Simulation summary

According to BEEF-vdW on rev-vdW-DF2 geometries, an ordered monolayer of the phosphonic acid C2H7O3P (R-PO(OH)2 → RPO3H* + ½ H2, R = ethyl) on bare RuAl(110) (3.99 molecules per nm², 1 per cell) (remark: not checked against measurements; r2SCAN+rVV10's magnetism here may be an artefact) has a per-molecule reaction energy ΔEr (from the uncoated surface and gaseous reactant, ΔEr < 0 favorable) of -1.57 eV and a work function of the bare surface of 4.90 eV.